Relaxed structures from a DFT study of these cases:
- the sublimation Tl4(OtBu)4(s) → Tl4(OtBu)4(g); molecular crystal
- the sublimation 1/4 Tl4(OtBu)4(s) → TlC4H9O(g); molecular crystal
- solid Tl4(OtBu)4; molecular crystal
- gaseous Tl4(OtBu)4
- gaseous TlC4H9O, the monomer of Tl4(OtBu)4

They can include metastable forms, forms that only their symmetry keeps from distorting, and reference structures, such as a clean host or a free molecule. Many lattices were held, and may come from another functional.

The crystal (TlC4H9O), relaxed in rev-vdW-DF2 with the lattice free:
{"group": "P-43n", "cell": {"a": 17.178}, "sites": [["C", "8e", 0.1137, 0.1137, 0.1137], ["C", "24i", 0.0583, 0.1035, 0.6121], ["C", "24i", 0.0813, 0.2924, 0.3441], ["C", "24i", 0.0906, 0.1032, 0.1995], ["C", "24i", 0.1125, 0.3756, 0.3547], ["C", "24i", 0.1198, 0.3035, 0.8241], ["H", "24i", 0.0224, 0.287, 0.3691], ["H", "24i", 0.0237, 0.1459, 0.6457], ["H", "24i", 0.0301, 0.1224, 0.2095], ["H", "24i", 0.036, 0.1027, 0.5519], ["H", "24i", 0.0413, 0.2165, 0.0948], ["H", "24i", 0.0455, 0.3622, 0.9511], ["H", "24i", 0.059, 0.2826, 0.8257], ["H", "24i", 0.078, 0.2774, 0.2817], ["H", "24i", 0.119, 0.2491, 0.373], ["H", "24i", 0.1286, 0.1372, 0.2385], ["H", "24i", 0.1405, 0.2999, 0.7634], ["H", "24i", 0.1406, 0.1556, 0.7365], ["O", "8e", 0.0656, 0.0656, 0.0656], ["O", "24i", 0.0642, 0.4289, 0.3124], ["Tl", "8e", 0.0797, 0.0797, 0.9203], ["Tl", "24i", 0.0728, 0.4185, 0.1663]]}

A free molecule (16 C, 36 H, 4 O and 4 Tl atoms), relaxed in rev-vdW-DF2:
60
pbc="F F F"
H 1.36 -3.879 -0.626
H 0.715 -3.435 -2.23
H 0.267 -4.994 -1.488
H -2.828 -2.854 -1.07
H -2.219 -4.386 -1.751
H -1.748 -2.833 -2.491
H -0.181 -3.909 1.404
H -1.289 -5.025 0.561
H -1.906 -3.487 1.221
H -3.514 2.221 0.086
H -2.264 3.486 -0.067
H -3.692 3.508 -1.136
H -0.893 2.273 -3.365
H -2.136 3.539 -3.185
H -0.723 3.517 -2.096
H -3.756 0.444 -1.725
H -3.937 1.715 -2.964
H -2.677 0.465 -3.147
H -1.003 2.62 3.068
H -2.253 1.354 3.221
H -1.36 1.905 4.663
H 0.151 -1.478 3.883
H -0.675 -0.527 5.147
H -1.574 -1.056 3.7
H 1.46 2.017 3.329
H 1.126 1.297 4.927
H 1.935 0.33 3.665
H 3.157 -0.962 -2.529
H 3.802 -1.405 -0.924
H 4.784 -0.419 -2.04
H 3.569 2.059 0.552
H 5.029 1.374 -0.211
H 4.045 0.371 0.887
H 2.478 1.448 -3.008
H 4.099 2.013 -2.524
H 2.648 2.692 -1.739
Tl -2.197 -0.469 0.754
Tl 0.143 -0.422 -2.327
Tl 1.542 -1.383 1.15
Tl 0.512 2.274 0.423
C 0.472 -3.932 -1.277
C -1.953 -3.338 -1.534
C -1.046 -3.962 0.722
C -2.964 2.85 -0.632
C -1.446 2.881 -2.631
C -3.203 1.101 -2.416
C -1.267 1.684 3.587
C -0.599 -0.689 4.059
C 1.158 1.091 3.845
C 3.759 -0.603 -1.678
C 3.998 1.147 0.106
C 3.091 1.771 -2.15
C -0.731 -3.252 -0.605
C -2.204 1.978 -1.644
C -0.205 0.604 3.327
C 3.141 0.67 -1.078
O -0.422 -1.874 -0.348
O -1.27 1.14 -0.948
O -0.118 0.348 1.917
O 1.81 0.386 -0.621

A free molecule (4 C, 9 H, 1 O and 1 Tl atoms), relaxed in rev-vdW-DF2:
15
pbc="F F F"
H 1.187 1.521 -0.812
H 1.764 -0.148 -1.122
H 0.301 0.462 -1.942
H -0.979 -1.851 0.792
H -1.023 -1.566 -0.974
H 0.486 -2.12 -0.188
H -0.9 1.903 0.559
H -1.855 0.848 -0.526
H -1.794 0.514 1.232
Tl 2.739 0.586 2.107
O 0.788 0.011 1.383
C 0.868 0.482 -0.997
C -0.402 -1.479 -0.068
C -1.209 0.863 0.368
C 0.03 -0.027 0.188
